Q: What does r2SCAN meta-GGA give for the (100) facet of tetragonal Sm<sub>5</sub>Tl<sub>3</sub> (I4/mcm) (outermost layer Sm, subsurface Tl)?
A: The outer atoms move out from slab middle (Sm) is -0.17 Å.

Task: estimate the HSE06 hybrid DFT result for a Sb-site vacancy in orthorhombic Ca<sub>5</sub>Ga<sub>2</sub>Sb<sub>6</sub> (Pbam) (4h site at (0.02, 0.4, 0.5)) (remark: further charges may be stable).
Answer: transition level above valence band (+1/-1) 0.21 eV and transition level below conduction band (+1/-1) 0.15 eV

Q: What does r2SCAN+rVV10 with HSE06 band edges give for a substitutional F impurity at the O site in rhombohedral Bi<sub>6</sub>WO<sub>12</sub> (R-3) (Wyckoff position 18f (0.04, 0.17, 0.88), at the chemical potential limit most favorable to the defect) (remark: further charges may be stable)?
A: The formation energy with Fermi level in mid gap is 0.00 eV.

Q: What does r2SCAN with HSE06 band edges give for N on O's site in cristobalite-type BPO4 (I-4)?
A: The zero phonon line (electron capture at charge 0) is 5.58 eV, the relaxation energy (electron capture at charge 0) is 1.33 eV, the mean phonon energy (electron capture at charge 0) is 120 meV, the lower bound on the Huang Rhys factor (electron capture at charge 0) is 11.1, the classical barrier to nonradiative capture (electron capture at charge 0) is 3.39 eV and the emission peak if radiative (electron capture at charge 0) is 4.25 eV.

Task: estimate the r2SCAN+rVV10 with HSE06 band edges result for an As-site vacancy in monoclinic Ca<sub>6</sub>Bi<sub>2</sub>AsP (P2<sub>1</sub>/c).
Answer: zero phonon line (electron capture at charge +2) 0.69 eV, relaxation energy (electron capture at charge +2) 0.31 eV, mean phonon energy (electron capture at charge +2) 21 meV, lower bound on the Huang Rhys factor (electron capture at charge +2) 14.6, classical barrier to nonradiative capture (electron capture at charge +2) 0.12 eV and emission peak if radiative (electron capture at charge +2) 0.38 eV

Task: estimate the HSE06 hybrid DFT result for the (001) surface of Rb3BP2 (C2/c) (ending in Rb over P, from the bulk band edges).
Answer: ionization potential 2.54 eV

Task: estimate the PBE0 result for Sn on In's site next to Zr on In's site in bixbyite In2O3 (Ia-3).
Answer: binding energy (positive if they attract) (Sn_In(+1) + Zr_In(+1) → Sn_In–Zr_In(+2)) -0.32 eV

Q: What does r2SCAN+U+rVV10 give for the (001) surface of TiOBr (Pmmn) (ending in Br over Ti, from the bulk band edges)?
A: The ionization potential is 5.90 eV.

Task: estimate the r2SCAN meta-GGA result for a substitutional Al impurity at the Zr site next to a substitutional La impurity at the Hf site in monoclinic HfZrO<sub>4</sub> (Pc) (compositionally ordered alloy) (remark: the host may rearrange around Al_Zr–La_Hf(+2); the host may rearrange around Al_Zr(+1); the host may rearrange around La_Hf(+1)).
Answer: binding energy (positive if they attract) (Al_Zr(+1) + La_Hf(+1) → Al_Zr–La_Hf(+2)) 0.91 eV

Task: estimate the r2SCAN with HSE06 band edges result for a substitutional Li impurity at the Mg site in monoclinic Mg<sub>2</sub>HfO<sub>4</sub> (C2/m) (remark: further charges may be stable).
Answer: emission width at 300 K (electron capture at charge 0) 0.72 eV

Q: What does r2SCAN meta-GGA give for the (0001) facet of 6H-Ba<sub>3</sub>ZnRu<sub>2</sub>O<sub>9</sub> (outermost layer a half layer of Zn, subsurface 3 O, from the bulk band edges)?
A: The ionization potential is 4.61 eV.

Q: What does r2SCAN meta-GGA give for the (110) facet of brownmillerite-type Ca<sub>2</sub>Al<sub>2</sub>O<sub>5</sub> (outermost layer a half layer of Al, subsurface CaO, from the bulk band edges)?
A: The ionization potential is 4.15 eV.